compound; space group; system; theory; strain energy [meV atom⁻¹]; average in-plane stress (tensile positive) [GPa]
Ag2ZnSnSTe3; Cm, monoclinic; under biaxial strain of +1% in the (001) plane; PET-MAD-S 1.6+D3(BJ) (machine-learned potential); 0.872; 0.455